Calculated properties

Q: What does PBEsol give for β-erbium dihydride (remark: without LO-TO splitting)?
A: The top zone-centre optical mode is 1108 1/cm.

Task: estimate the PBE result for InCd3 (Pm-3m, no. 221) (in the NbCd3 lattice).
Answer: density of states within about 0.2 eV of the Fermi energy 0.301 states/eV per atom, Fermi velocity averaged over the Fermi surface 15.12 10⁵ m/s, Hill-averaged shear modulus G_H 16.99 GPa, Young's modulus (Voigt–Reuss–Hill average) 48.24 GPa, C11 146.1 GPa and C12 77.74 GPa

Task: estimate the PBE result for SrHfSb6 (Cm) (at 6 GPa).
Answer: density of states within about 0.2 eV of the Fermi energy 0.450 states/eV per atom

Q: What does PBE give for TaTi3Si2Ge2 (Pmmm, no. 47)?
A: The formation enthalpy is -0.39 eV/atom.